| compound | symmetry | method | remark | energy of mixing from In2O3 and Ga2O3 in the R-3c structure [meV/atom] |
|---|---|---|---|---|
| GaInO<sub>3</sub> | No. 161 | r2SCAN | doubtful: it includes the strain energy of another functional's geometry | 21.04 |
| InGa3O6 | R3 | PBEsol | - | 21.35 |